An O atom (bonded to 3 In; 2.79 Å from the defect) at an O vacancy holding one H (charge +1; as H on metal; the missing O was bonded to 2 In and 1 Ga; nearest metals In at 2.0 Å, Ga at 2.0 Å, In at 2.1 Å, Ga at 3.0 Å and In at 3.5 Å) in low-density a-InGaZnO4 (ρ = 5.24 g/cm³) was studied in r2SCAN (remark: not checked against measurements; a learned potential made the glass; without the cell's charged background, about 0.2 eV higher per unit of positive charge; with the core hole its sign may differ), where its initial-state O 1s core-level binding energy shift relative to the O average in the defect-free film equals -0.54 eV and its O 1s BE shift (initial state only, same atom, defective minus pristine) equals -0.05 eV.